DFT results

Calculations on La2Rh4GaSn3 (space group P-4m2) with DFT (r2SCAN) yield a bulk modulus of 120 GPa.
With DFT (r2SCAN), we obtain for FeNa$_{2}$IO$_{6}$ (space group P2$_{1}$/c) a net moment of 0.00 μB/atom.
Calculations on NaZnSO$_{4}$F (space group C2/c) with hybrid DFT (HSE06) yield a calculated band gap of 6.66 eV.
Calculations on SnAlY$_{2}$ (space group P2$_{1}$/m) with DFT (r2SCAN) yield an interband ε2 (3 eV) of 12 and an interband ε2 (5 eV) of 11.
Calculations on RbCsTeF$_{6}$ (space group P3) with DFT (r2SCAN) yield a bulk over shear modulus of 2.58, a longitudinal sound speed of 2.93 km/s, a transverse sound speed of 1.48 km/s, a mean sound speed of 1.66 km/s, a Debye temperature of 186 K and a minimum lattice thermal conductivity of 0.46 W/(m K).
Calculations on tin-119 Mössbauer spectra of Sn$_{3}$GaSc$_{5}$ (space group P6$_{3}$/mcm) with DFT (r2SCAN) yield an isomer shift against CaSnO3 or SnO2 (Sn) of 1.81 mm/s, a quadrupole splitting (Sn) of -0.91 mm/s, a field gradient Vzz (Sn) of 10.0 ×10²¹ V/m² and a field gradient's asymmetry (Sn) of 0.76.
With DFT (r2SCAN), we obtain for Zn$_{5}$Au$_{3}$Sr$_{2}$ (space group Ibam) a nearest neighbours (Zn–Zn) of 2.58 Å, a nearest neighbours (Au–Zn) of 2.59 Å and a nearest neighbours (Sr–Au) of 3.27 Å.
With r2SCAN+rVV10, we obtain for CdSnSbAs (space group I212121) a quadrupole coupling size (Sb) of 323 MHz, a highest NQR line (Sb) of 89.3 MHz, a field gradient Vzz (As) of -15.3 ×10²¹ V/m², a field gradient's asymmetry (As) of 0.63, a quadrupole coupling size (As) of 115 MHz and a highest NQR line (As) of 61.1 MHz.